Computed values

HSE06 gives Al2InGaTe4 [I222] (remark: doubtful: it includes the strain energy of another functional's geometry) an energy of mixing ΔE_mix (reference states: In3GaTe4 and Al3GaTe4, both in space group I-42m) of -48.99 meV/atom.